At the PBEsol+DMFT level, ZrMn$_{2}$Zn$_{3}$ (P4/mmm) shows a largest lasting moment of a d shell in the paramagnet of 3.107 μB and a largest instantaneous moment of a d shell of 3.324 μB. At the rVV10 level, ZrVPt$_{2}$Se$_{8}$ (P2/m) shows a net moment of 0.10 μB per atom. At the AM05 level, NbMn2Ga (Fm-3m) (spins alternating (110) planes) shows a net moment of 0.00 μB per atom. According to WC, Hf3Fe2Ni (I4/mmm) (I4/mmm order with 67% unlike pairs) (remark: doubtful: it includes the strain energy of another functional's geometry) has an energy relative to the P4/mmm order of 3.603 meV/atom. According to LDA, Mg4S2SeTe (P-4m2) has a bulk modulus of 50 GPa. According to EAM (force field), ordered NiZr$_{0.5}$Ti$_{0.5}$ (C2/m) (external pressure of 5 GPa) (remark: doubtful: it relaxed to a cell whose proportions differ from the given one's by over 8%) has a volume of 14.4 Å³ per atom. At the r2SCAN+D3(BJ) level, ordered Hf$_{0.75}$Ti$_{0.25}$Se$_{2}$ (R$\bar{3}$m) shows a computed smallest direct gap of 0.318 eV. According to r2SCAN, TaCu (Pm$\bar{3}$m) has a lattice constant a of 3.097 Å, a density of 13.67 g/cm³ and a mean distance to the nearest neighbour of 2.682 Å. According to r2SCAN, Ta$_{3}$Cr$_{5}$ (P4/mmm) has a density of states within about 0.2 eV of the Fermi level of 0.596 states/eV per atom. According to MACE-MPA-0 (machine-learned potential), TiSiO$_{4}$ (I4$_{1}$/a) (uniaxial strain ∥ [110]: +1.5%) has a volume of 9.1 Å³ per atom. According to GFN1-xTB (tight binding), NbW$_{3}$SSe$_{7}$ (P3m1) has a density of states within about 0.4 eV of the Fermi level of 0.329 states/eV per atom. At the r2SCAN level, In$_{3}$Ga$_{4}$P$_{6}$As (Cm) (-1.5% isotropic strain within the (100) plane) shows a lattice constant a of 17.68 Å, a lattice constant b of 3.945 Å, a lattice constant c of 9.686 Å, a density of 4.686 g/cm³, a mean distance to the nearest neighbour of 2.391 Å and a shortest distance from P to its first shell of neighbours of 2.329 Å. According to HSE06, Ga$_{6}$AlNSb$_{6}$ (Imm2) has a volume of 25.6 Å³ per atom. According to optB86b-vdW, C18H8N4O2 (C2/m) (at 2 GPa) (remark: doubtful) has a mean electron mass of 1.32 electron masses. According to PET-OMat-S (machine-learned potential), Rh$_{2}$CoPb (I4/mmm) (under +1.5% shear between [001] and [100]) has an energy relative to the unstrained cell of 0.717 meV/atom and a shear stress of 0.969 GPa. At the HSEsol+SOC level, TaSe$_{2}$ (Fmm2) shows a computed band gap of 0.00 eV. In the lab, TaSe2 (2H, P63/mmc) shows a band gap of 0 eV (a metal, no gap). According to r2SCAN+D3(BJ), Ta$_{2}$GaSe$_{2}$ (R$\bar{3}$m) has a volume of 19.5 Å³ per atom. According to PBEsol+DMFT, FeAl (Pm-3m) has a largest lasting moment of a d shell in the paramagnet of 0.574 μB, a largest instantaneous moment of a d shell of 1.724 μB and a mass enhancement of the quasiparticles of 1.698. At the rVV10 level, AgCuTeO$_{4}$ (I$\bar{4}$) (remark: without LO-TO splitting) shows a top optical phonon of 584 cm⁻¹. According to SevenNet-0 (machine-learned potential), Fe$_{2}$PdMn$_{6}$ (C2/m) (remark: not the ground state) has a shear modulus (Hill average) of 47.07 GPa, a Young's modulus (Hill average) of 130.7 GPa, a Poisson's ratio (Hill average) of 0.389, a longitudinal speed of sound in a polycrystal of 5.415 km/s, a transverse speed of sound in a polycrystal of 2.313 km/s and an elastic Debye temperature of 344.9 K. According to PBEsol, ordered Ge$_{2.5}$Si$_{1.5}$C$_{3}$ (Cm) (+1% isotropic strain within the (001) plane) has a volume of 12.9 Å³ per atom. According to HSE06, LaSnHfAs3 (P21/m) has a computed band gap of 0.00 eV. At the LAK level, ordered Sn$_{0.2}$Ge$_{0.4}$Si$_{0.4}$ (Imm2) (remark: doubtful: it includes the strain energy of another functional's geometry) shows an energy of formation of 0.12 eV per atom. According to r2SCAN, Nb$_{2}$Ge$_{3}$ (C2/m) has a density of states within about 0.2 eV of the Fermi level of 0.299 states/eV per atom.